rev-vdW-DF2 run on OH-terminated α-cristobalite SiO₂(101) with 4.9 single Si-OH groups per nm², band of the Hf-Cl stretch of Cl bonded to Hf (the lower in wavenumber of 2 such; one mode per cell) at the reacting site after the step Ta-O-H* + HfCl4 → Ta-O-HfCl3* + HCl (earlier: TaCl5 binds at O-H and loses Cl as HCl, then H2O replaces the grafted group's Cl with OH, releasing HCl (four times)), 1.6 nm² cell (remark: the product may have lower forms) finished: mean length of the stretching bonds = 2.428 Å